Simulation summary

Task: estimate the WC result for MgAg₈Sn₂ in C2/m, #12 (remark: doubtful: it includes the strain energy of another functional's geometry).
Answer: formation energy -0.07 eV per atom

Q: What does AM05 give for Ag₉Ga₂Sn₁₆ in I4mm, #107 (dopant pair: middle)?
A: The density of states within about 0.4 eV of the Fermi level is 0.394 states/eV per atom.

Q: What does r2SCAN meta-GGA give for Ta₂W in I4/mmm, #139?
A: The lattice constant a is 3.243 Å, the lattice constant c is 9.825 Å, the density is 17.54 g/cm³, the mean distance to the nearest neighbour is 2.783 Å and the shortest distance between two atoms is 2.783 Å.

Task: estimate the PET-OMat-S (machine-learned potential) result for Cd₂Hg₂S₂SeTe in Amm2, #38.
Answer: volume 29.9 Å³ per atom

Q: What does r2SCAN meta-GGA give for a Ru-on-Co substitution (Ru_Co) in B2 CoAl (1/16 substitution)?
A: The lattice constant a is 2.835 Å, the mean distance from the doped site to its 8 nearest neighbours is 2.481 Å and the change in volume per atom is 1.261 %.

Q: What does HSE06 hybrid DFT give for a Hf-on-Bi substitution (Hf_Bi) in eulytite (Bi₄Si₃O₁₂) (1/8 substitution) (remark: doubtful: it includes the strain energy of another functional's geometry)?
A: The substitution energy is -3.47 eV.

Task: estimate the r2SCAN meta-GGA result for the (010) facet of Hf₃Ti₂In in Cmmm, #65 (t_film = 13.2 Å).
Answer: work function 3.99 eV

Task: estimate the HISS result for Y₂IrPdC in P4/mmm, #123.
Answer: density of states within about 0.4 eV of the Fermi level 0.316 states/eV per atom